Simulation summary

Within r2SCAN+rVV10, VSI [Pnma] is found to have a largest atom-resolved magnetic moment of 1.74 Bohr magnetons, a magnetization of 0.30 T and a lowest energy among non-FM spin configurations, referenced to FM of 1 meV per magnetic atom.
Th3P4-type Sm3S4 was studied in r2SCAN, where its crystal density equals 6.31 g/cm³, its energy above the convex hull of competing phases equals 54 meV/atom and its DOS(EF) equals 0.66 per eV per atom. Experimentally, it has a density of 6.11 g/cm³ (pycnometry).
LiMnC [Pbcm, No. 57] was studied in r2SCAN, where its bulk modulus B0 equals 91 GPa.
Within r2SCAN, the CaNi4P2 (211) surface [P4_2/mnm, No. 136] (spin-paired calculation) is found to have a γ_surf of 1.41 J/m2.